DFT results

Compound, Symmetry, System, Method, Result
CuNiS₂Se₂, P2/m, +1.5% strain applied along the [001] axis, PBEsol, unit-cell edge length a 4.762 Å; b lattice parameter 3.619 Å; c 5.834 Å; ρ 5.686 g cm⁻³; mean nearest-neighbour (NN) spacing 2.299 Å; minimum first-shell distance around S 2.103 Å
ordered LiCl₀.₅I₀.₅, R-3m, -, RPBE, cell volume per atom 23.5 Å3/atom
Nb4V2C3N3, P3m1, -, PBEsol, cell volume per atom 10.1 Å3/atom
BiCoO2S, P4mm, -, MACE-MPA-0 (machine-learned potential), incompressibility 65 GPa